formula, space group, method, enthalpy of formation [eV atom⁻¹]
Ti3NbMn, C2/m, r²SCAN, -0.01
Pt₃TiLa₂Ge₄, #115, r²SCAN, -1.01
ZnIr₂Ge, #123, r²SCAN, -0.18
InGa6Sn, Amm2, r²SCAN, 0.13
CdCr2SeS3, Imm2, r²SCAN, -0.96
Cs₂GeCl₄, #139, r2SCAN+rVV10, -1.79
NaCsGe₂Cl₆, #15, r2SCAN+rVV10, -1.47
MgRu2Sn2, P4/mbm, r²SCAN, -0.14